With MACE-MPA-0 (machine-learned potential), we obtain for a neutral tin-on-iridium antisite defect (SnIr) in SnIrO₄ in I4₁md (24-atom cell, from the pure elements) a defect formation energy of -2.68 eV.